Computed values

[r2SCAN meta-GGA] SiC (F-43m), in compression along [100], other stresses relaxed: Si-C bond length (most elongated or least shortened bond) under a compressive strain of 22% = 1.861 angstrom, Si-C bond length (most elongated or least shortened bond) under a compressive strain of 24% = 1.862 angstrom, Si-C bond length (most elongated or least shortened bond) under a compressive strain of 26% = 1.866 angstrom, Si-C bond length (most elongated or least shortened bond) under a compressive strain of 28% = 1.871 angstrom, Si-C bond length (most elongated or least shortened bond) under a compressive strain of 30% = 1.874 angstrom